{"formula": "Ba3FeIr2O9", "sg": "P63/mmc", "xc": "r2SCAN+U", "logarithmic volume derivative of the magnetic moment": 0.03, "inverse volume compressibility [GPa]": 137}
{"formula": "Ga2BaCl8", "sg": "P2/c, monoclinic", "xc": "r2SCAN+rVV10", "computed Eg (direct) [eV]": 5.00}
{"formula": "Y3GeTe2", "sg": "C2/c, monoclinic", "xc": "r2SCAN+rVV10", "lightness (L*)": 65, "CIELAB red-green coordinate a*": -2, "CIELAB b*": -1, "CIELAB chroma C*": 2}
{"formula": "RuY5", "sg": "P4/mmm, tetragonal", "xc": "r2SCAN meta-GGA", "magnetic moment per atom [μB per atom]": 0.00}
{"formula": "Ir3Cr2Mg", "sg": "P4/mmm, tetragonal", "case": "Mössbauer signal from 193Ir nuclei", "xc": "r2SCAN meta-GGA", "average isomer shift relative to Ir metal [mm/s]": 0.93}
{"formula": "Ga4Au3PdLa2", "sg": "P-4m2, tetragonal", "xc": "r2SCAN meta-GGA", "Pd NQCC (absolute value) [MHz]": 50.0, "highest nuclear quadrupole resonance frequency of palladium [MHz]": 15.0}
{"formula": "SnAgSbTe3", "sg": "P21/m, monoclinic", "xc": "r2SCAN+rVV10", "energy separation between the two highest valence bands [eV]": 0.34}
{"formula": "PdCs2TeO6", "sg": "P-3m1, trigonal", "xc": "r2SCAN shifted to the HSE06 gap", "n(E ⊥ c) at 589 nm": 1.86, "real part of the refractive index for E ∥ c at 589 nm": 2.29}
{"formula": "Sc4BaSi5O17", "sg": "P21/m, monoclinic", "xc": "r2SCAN meta-GGA", "principal EFG component Vzz at the Ba site [×10²¹ V/m²]": 11.3, "EFG asymmetry parameter η at the Ba site": 0.18, "Ba NQCC (absolute value) [MHz]": 64.7, "highest nuclear quadrupole resonance frequency of barium [MHz]": 32.5}
{"formula": "FeMoNbTa", "sg": "F-43m, cubic", "xc": "r2SCAN meta-GGA", "real relative permittivity (n² − k²) at 633 nm": 3.2, "imaginary part of the dielectric function at 633 nm": 51}
{"formula": "Ac2Ni2I", "sg": "P-6m2", "xc": "r2SCAN+rVV10", "DOS(EF) (with SOC) [per eV per atom]": 0.75}
{"formula": "C16H12FNO3", "sg": "P-1, triclinic", "xc": "r2SCAN+rVV10", "electron effective mass m* [m_0]": 6.80}